an O vacancy near the interface of nitrided SiO2 on the polar faces of 4H-SiC, 4.3 Å into the amorphous SiO2 from interface 2, the C face, (000-1), of 4H-SiC against nitrided SiO2, at a site bonded to 2 Si; HISS (remark: one site in one model; shallow levels aren't counted); stable charge with the Fermi level at the VBM of 4H-SiC 2 e; stable charge with the Fermi level at the CBM of 4H-SiC 0.00 e